{"compound": "aqueous conversion of [Ru(C10H12N2O8)(H2O)]²⁻ (octahedral, singlet, ligand bound by 2 amine N and 3 carboxyl O) to [Ru(C10H12N2O8)]²⁻ (octahedral, singlet, ligand bound by 2 amine N and 4 carboxyl O)", "system": "balanced by liquid water; ligand, in any protonation state: ethylenediaminetetraacetate", "method": "LC-ωPBE-D3(BJ)/SMD//B3LYP-D4 with no outer waters", "remark": "not checked against measurements", "standard Gibbs energy change at 25 °C [kJ/mol]": -14.0}
{"compound": "aqueous conversion of [Sn(C2H8NO)2(OH)2]²⁺ (seesaw, singlet, ligand bound by 2 alcohol OH, protonated at amine N ×2 and coordinated alcohol O ×2) to [Sn(C2H7NO)2]²⁺ (seesaw, singlet, ligand bound by 2 alcohol OH and 2 amine N, protonated at coordinated alcohol O ×2)", "system": "balanced by liquid water; ligand, in any protonation state: ethanolamine", "method": "ωB97M-V/SMD//B3LYP-D4 with 12 explicit outer waters and a learned potential's vibrations", "remark": "not checked against measurements; unsure by about 10 kJ/mol", "standard Gibbs energy change at 25 °C [kJ/mol]": 17.0}
{"compound": "aqueous conversion of [Sr(C2HO4)(H2O)6]⁺ (dodecahedral, singlet, ligand bound by 2 carboxyl O, protonated at carboxyl O) to [Sr(C2HO4)(H2O)5]⁺ (pentagonal bipyramidal, singlet, ligand bound by 2 carboxyl O, protonated at carboxyl O)", "system": "balanced by liquid water; ligand, in any protonation state: oxalate", "method": "PBE0-D3(BJ)/SMD//B3LYP-D4 with no outer waters", "remark": "not checked against measurements", "standard Gibbs energy change at 25 °C [kJ/mol]": 7.1}
{"compound": "aqueous conversion of [Cd(C2HO4)(H2O)5]⁺ (octahedral, singlet, ligand bound by 1 carboxyl O, protonated at carboxyl O) to [Cd(C2HO4)(H2O)4]⁺ (octahedral, singlet, ligand bound by 2 carboxyl O, protonated at carboxyl O)", "system": "balanced by liquid water; ligand, in any protonation state: oxalate", "method": "LC-ωPBE-D3(BJ)/SMD//B3LYP-D4 with no outer waters", "remark": "not checked against measurements", "standard Gibbs energy change at 25 °C [kJ/mol]": -7.3}
{"compound": "the aqueous conversion of [As(H2PO4)2(OH)4]⁻ (octahedral, singlet, ligand bound by 2 phosphoryl O, protonated at phosphoryl O ×4) to [AsO(HPO4)(H2PO4)(OH)]⁻ (tetrahedral, singlet, ligand bound by 2 phosphoryl O, protonated at phosphoryl O ×3)", "system": "balanced by liquid water; ligand, in any protonation state: phosphate", "method": "LC-ωPBE-D3(BJ)/SMD//B3LYP-D4 with no outer waters", "remark": "not checked against measurements", "standard Gibbs energy change at 25 °C [kJ/mol]": -1.1}
{"compound": "aqueous conversion of [Ba(C10H12N2O8)(H2O)2]²⁻ (roughly dodecahedral, singlet, ligand bound by 2 amine N and 4 carboxyl O) to [Ba(C10H12N2O8)(H2O)3]²⁻ (capped square antiprismatic, singlet, ligand bound by 2 amine N and 4 carboxyl O)", "system": "balanced by liquid water; ligand, in any protonation state: ethylenediaminetetraacetate", "method": "PBE0-D3(BJ)/SMD//B3LYP-D4 with no outer waters", "remark": "not checked against measurements", "standard Gibbs energy change at 25 °C [kJ/mol]": 4.4}
{"compound": "aqueous conversion of [Mn(NO3)2(H2O)4] (pentagonal bipyramidal, sextet, ligand bound by 3 O) to [Mn(NO3)2(H2O)3] (pentagonal bipyramidal, sextet, ligand bound by 4 O)", "system": "balanced by liquid water; ligand, in any protonation state: nitrate", "method": "PBE0-D3(BJ)/SMD//B3LYP-D4 with no outer waters", "remark": "not checked against measurements", "standard Gibbs energy change at 25 °C [kJ/mol]": -4.2}
{"compound": "the aqueous conversion of [Sn(HPO4)(OH)(H2O)]⁻ (distorted trigonal pyramidal, singlet, ligand bound by 1 phosphoryl O, protonated at phosphoryl O) to [Sn(HPO4)(OH)]⁻ (trigonal pyramidal, singlet, ligand bound by 2 phosphoryl O, protonated at phosphoryl O)", "system": "balanced by liquid water; ligand, in any protonation state: phosphate", "method": "r2SCAN-D4/SMD//B3LYP-D4 with no outer waters", "remark": "not checked against measurements", "standard Gibbs energy change at 25 °C [kJ/mol]": 10.0}
{"compound": "the aqueous conversion of [Sc(C2H7O7P2)(H2O)6]²⁺ (square antiprismatic, singlet, ligand bound by 2 phosphoryl O, protonated at alcohol O and phosphoryl O ×3) to [Sc(C2H7O7P2)(H2O)5]²⁺ (capped trigonal prismatic, singlet, ligand bound by 2 phosphoryl O, protonated at alcohol O and phosphoryl O ×3)", "system": "balanced by liquid water; ligand, in any protonation state: 1-hydroxyethane-1,1-diphosphonate", "method": "LC-ωPBE-D3(BJ)/SMD//B3LYP-D4 with no outer waters", "remark": "not checked against measurements", "standard Gibbs energy change at 25 °C [kJ/mol]": -11.9}
{"compound": "aqueous conversion of [Fe(C6H12NO4)(H2O)2]²⁺ (distorted octahedral, sextet, ligand bound by 2 alcohol OH, 1 amine N and 1 carboxyl O, protonated at coordinated alcohol O ×2) to [Fe(C6H13NO4)(OH)(H2O)4]²⁺ (octahedral, sextet, ligand bound by 1 carboxyl O, protonated at alcohol O ×2 and amine N)", "system": "balanced by liquid water; ligand, in any protonation state: bicinate", "method": "r2SCAN-D4/SMD//B3LYP-D4 with no outer waters", "remark": "not checked against measurements", "standard Gibbs energy change at 25 °C [kJ/mol]": -1.0}
{"compound": "the aqueous conversion of [Hf(C6H6NO6)(OH)(H2O)3] (dodecahedral, singlet, ligand bound by 1 amine N and 3 carboxyl O) to [Hf(C6H6NO6)(OH)(H2O)] (octahedral, singlet, ligand bound by 1 amine N and 3 carboxyl O)", "system": "balanced by liquid water; ligand, in any protonation state: nitrilotriacetate", "method": "PBE0-D3(BJ)/SMD//B3LYP-D4 with no outer waters", "remark": "not checked against measurements", "standard Gibbs energy change at 25 °C [kJ/mol]": 5.9}
{"compound": "the aqueous conversion of [RuO2(C4H4O6)(H2O)] (trigonal bipyramidal, triplet, ligand bound by 1 alcohol O and 1 carboxyl O, protonated at alcohol O and carboxyl O) to [RuO(C4H5O6)(OH)3] (square pyramidal, singlet, ligand bound by 1 alcohol O, protonated at alcohol O and carboxyl O ×2)", "system": "balanced by liquid water; ligand, in any protonation state: L-tartrate", "method": "LC-ωPBE-D3(BJ)/SMD//B3LYP-D4 with no outer waters", "remark": "not checked against measurements", "standard Gibbs energy change at 25 °C [kJ/mol]": 27.0}
{"compound": "aqueous conversion of [Hg(C2H3O2)2(H2O)2] (distorted seesaw, singlet, ligand bound by 2 carboxyl O) to [Hg(C2H3O2)2(H2O)] (T-shaped, singlet, ligand bound by 2 carboxyl O)", "system": "balanced by liquid water; ligand, in any protonation state: acetate", "method": "PBE0-D3(BJ)/SMD//B3LYP-D4 with no outer waters", "remark": "not checked against measurements", "standard Gibbs energy change at 25 °C [kJ/mol]": -9.6}
{"compound": "aqueous conversion of [Sn(H2PO4)2(OH)2(H2O)2] (octahedral, singlet, ligand bound by 2 phosphoryl O, protonated at phosphoryl O ×4) to [Sn(H2PO4)(H3PO4)(OH)3(H2O)] (octahedral, singlet, ligand bound by 2 phosphoryl O, protonated at phosphoryl O ×5)", "system": "balanced by liquid water; ligand, in any protonation state: phosphate", "method": "r2SCAN-D4/SMD//B3LYP-D4 with no outer waters", "remark": "not checked against measurements", "standard Gibbs energy change at 25 °C [kJ/mol]": 2.6}
{"compound": "aqueous conversion of [Hf(C5HF6O2)(OH)3(H2O)] (distorted octahedral, singlet, ligand bound by 2 carbonyl O) to [Hf(C5HF6O2)(OH)3(H2O)2] (capped octahedral, singlet, ligand bound by 2 carbonyl O)", "system": "balanced by liquid water; ligand, in any protonation state: hexafluoroacetylacetonate", "method": "ωB97M-V/SMD//B3LYP-D4 with no outer waters", "remark": "not checked against measurements", "standard Gibbs energy change at 25 °C [kJ/mol]": 15.6}
{"compound": "aqueous conversion of [Cu(H2PO2)(H2O)2] (distorted T-shaped, singlet, ligand bound by 1 O) to [Cu(H2PO2)(H2O)] (linear, singlet, ligand bound by 1 O)", "system": "balanced by liquid water; ligand, in any protonation state: hypophosphite", "method": "LC-ωPBE-D3(BJ)/SMD//B3LYP-D4 with no outer waters", "remark": "not checked against measurements", "standard Gibbs energy change at 25 °C [kJ/mol]": -4.6}
{"compound": "the aqueous conversion of [Y(C2O4)(OH)(H2O)5] (dodecahedral, singlet, ligand bound by 2 carboxyl O) to [Y(C2O4)(OH)(H2O)4] (pentagonal bipyramidal, singlet, ligand bound by 2 carboxyl O)", "system": "balanced by liquid water; ligand, in any protonation state: oxalate", "method": "r2SCAN-D4/SMD//B3LYP-D4 with no outer waters", "remark": "not checked against measurements", "standard Gibbs energy change at 25 °C [kJ/mol]": -4.8}
{"compound": "aqueous conversion of [Ce(C6H4O2)2(H2O)4]⁻ (square antiprismatic, doublet, ligand bound by 4 phenolic O) to [Ce(C6H4O2)2(H2O)2]⁻ (trigonal prismatic, doublet, ligand bound by 4 phenolic O)", "system": "balanced by liquid water; ligand, in any protonation state: catecholate", "method": "ωB97M-V/SMD//B3LYP-D4 with 12 explicit outer waters and a learned potential's vibrations", "remark": "not checked against measurements; unsure by about 10 kJ/mol", "standard Gibbs energy change at 25 °C [kJ/mol]": 26.0}
{"compound": "aqueous conversion of [Ta(C6H4O2)2(OH)2]⁻ (distorted octahedral, singlet, ligand bound by 4 phenolic O) to [Ta(C6H4O2)2(OH)2(H2O)]⁻ (pentagonal bipyramidal, singlet, ligand bound by 4 phenolic O)", "system": "balanced by liquid water; ligand, in any protonation state: catecholate", "method": "ωB97M-V/SMD//B3LYP-D4 with no outer waters", "remark": "not checked against measurements", "standard Gibbs energy change at 25 °C [kJ/mol]": 26.5}
{"compound": "aqueous conversion of [Mn(H2PO4)2(H2O)4] (octahedral, sextet, ligand bound by 2 phosphoryl O, protonated at phosphoryl O ×4) to [Mn(H2PO4)2(H2O)3] (trigonal bipyramidal, sextet, ligand bound by 2 phosphoryl O, protonated at phosphoryl O ×4)", "system": "balanced by liquid water; ligand, in any protonation state: phosphate", "method": "r2SCAN-D4/SMD//B3LYP-D4 with no outer waters", "remark": "not checked against measurements", "standard Gibbs energy change at 25 °C [kJ/mol]": 17.0}
{"compound": "aqueous conversion of [MoO(C3H2O4)(H2O)3] (octahedral, singlet, ligand bound by 2 carboxyl O) to [Mo(C3H2O4)(OH)2(H2O)2] (octahedral, triplet, ligand bound by 2 carboxyl O)", "system": "balanced by liquid water; ligand, in any protonation state: malonate", "method": "ωB97M-V/SMD//B3LYP-D4 with 12 explicit outer waters and a learned potential's vibrations", "remark": "not checked against measurements; unsure by about 10 kJ/mol", "standard Gibbs energy change at 25 °C [kJ/mol]": 4.0}
{"compound": "aqueous conversion of [TiO(C4H6O5)(H2O)4]²⁺ (distorted octahedral, singlet, ligand bound by 1 carboxyl O, protonated at alcohol O and carboxyl O ×2) to [Ti(C4H4O5)(H2O)4]²⁺ (octahedral, singlet, ligand bound by 1 alcohol O and 1 carboxyl O, protonated at carboxyl O)", "system": "balanced by liquid water; ligand, in any protonation state: L-malate", "method": "r2SCAN-D4/SMD//B3LYP-D4 with no outer waters", "remark": "not checked against measurements", "standard Gibbs energy change at 25 °C [kJ/mol]": -25.4}
{"compound": "aqueous conversion of [La(C2O4)2(H2O)4]⁻ (dodecahedral, singlet, ligand bound by 4 carboxyl O) to [La(C2O4)2(H2O)3]⁻ (pentagonal bipyramidal, singlet, ligand bound by 4 carboxyl O)", "system": "balanced by liquid water; ligand, in any protonation state: oxalate", "method": "ωB97M-V/SMD//B3LYP-D4 with no outer waters", "remark": "not checked against measurements", "standard Gibbs energy change at 25 °C [kJ/mol]": 3.5}
{"compound": "the aqueous conversion of [TaO(C2H4NO2)(OH)4]²⁻ (distorted octahedral, singlet, ligand bound by 1 amine N) to [TaO2(C2H4NO2)(OH)2]²⁻ (octahedral, singlet, ligand bound by 1 amine N and 1 carboxyl O)", "system": "balanced by liquid water; ligand, in any protonation state: glycinate", "method": "LC-ωPBE-D3(BJ)/SMD//B3LYP-D4 with no outer waters", "remark": "not checked against measurements", "standard Gibbs energy change at 25 °C [kJ/mol]": 2.7}
{"compound": "aqueous conversion of [Cd(C2H5O7P2)(H2O)4]⁻ (octahedral, singlet, ligand bound by 2 phosphoryl O, protonated at alcohol O and phosphoryl O) to [Cd(C2H5O7P2)(H2O)5]⁻ (capped trigonal prismatic, singlet, ligand bound by 2 phosphoryl O, protonated at alcohol O and phosphoryl O)", "system": "balanced by liquid water; ligand, in any protonation state: 1-hydroxyethane-1,1-diphosphonate", "method": "r2SCAN-D4/SMD//B3LYP-D4 with no outer waters", "remark": "not checked against measurements", "standard Gibbs energy change at 25 °C [kJ/mol]": 9.2}
{"compound": "aqueous conversion of [GeF(H2O)2]⁺ (trigonal pyramidal, singlet) to [GeF(H2O)3]⁺ (seesaw, singlet)", "system": "mass-balanced with liquid-phase water", "method": "r2SCAN-D4/SMD//B3LYP-D4 with no outer waters", "remark": "not checked against measurements", "standard Gibbs energy change at 25 °C [kJ/mol]": 1.1}
{"compound": "aqueous conversion of [Sn(C6H6O7)(H2O)] (distorted seesaw, singlet, ligand bound by 1 alcohol OH and 2 carboxyl O, protonated at carboxyl O and coordinated alcohol O) to [Sn(C6H6O7)] (trigonal pyramidal, singlet, ligand bound by 1 alcohol OH and 2 carboxyl O, protonated at carboxyl O and coordinated alcohol O)", "system": "balanced by liquid water; ligand, in any protonation state: citrate", "method": "PBE0-D3(BJ)/SMD//B3LYP-D4 with no outer waters", "remark": "not checked against measurements", "standard Gibbs energy change at 25 °C [kJ/mol]": 1.0}
{"compound": "aqueous conversion of [MoO(C2H3O2)(OH)2(H2O)2] (distorted octahedral, doublet, ligand bound by 1 carboxyl O) to [MoO(C2H3O2)(OH)2(H2O)] (square pyramidal, doublet, ligand bound by 1 carboxyl O)", "system": "balanced by liquid water; ligand, in any protonation state: acetate", "method": "ωB97M-V/SMD//B3LYP-D4 with no outer waters", "remark": "not checked against measurements", "standard Gibbs energy change at 25 °C [kJ/mol]": -7.0}